| Crystal | Space group | Theory | Result |
|---|---|---|---|
| NaLiZrSe₃ | C2/m | r2SCAN | volume 22.5 Å³ per atom |
| MoTaCN | P31m | PBEsol | density of states within about 0.4 eV of the Fermi level 0.201 states/eV per atom; shear modulus (Hill average) 170.5 GPa; Young's modulus (Hill average) 433.8 GPa; elastic constant C11 513.0 GPa; elastic constant C12 245.3 GPa; elastic constant C13 160.3 GPa |